monoclinic ThPaPt2 (#11) by r²SCAN (remark: the magnetic order is undecided) → magnetization M 0.0 Bohr magnetons per atom
monoclinic Ra5Ba3Te8I8 (#8) by r²SCAN → magnetization M 0.0 Bohr magnetons per atom
ScNiSn (Pnma) by PBEsol → magnetization M 0.0 Bohr magnetons per atom
cubic Cs2LiAlCl6 (#225) by PBEsol → magnetization M 0.0 Bohr magnetons per atom
Bi2GeTe4 (P-3m1) by r2SCAN+rVV10 → magnetization M 0.0 Bohr magnetons per atom
delafossite palladium cobaltate (#166) by r²SCAN → magnetization M 0.0 Bohr magnetons per atom
rhombohedral barium tellurite (BaTeO3) (#161) by HSE06 → magnetization M 0.0 Bohr magnetons per atom
rhombohedral Rh3HgInS2 (#166) by r²SCAN → magnetization M 0.0 Bohr magnetons per atom
rhombohedral ordered Mg0.5Hg0.5O (#166) by r2SCAN+rVV10 → magnetization M 0.0 Bohr magnetons per atom
rhombohedral SrPtGa4Si2 (#166) by r2SCAN+rVV10 → magnetization M 0.0 Bohr magnetons per atom
cubic NaTcSiO6 (#216) by r²SCAN → magnetization M 0.0 Bohr magnetons per atom
tetragonal MgAl2Si2 (#122) by r²SCAN → magnetization M 0.0 Bohr magnetons per atom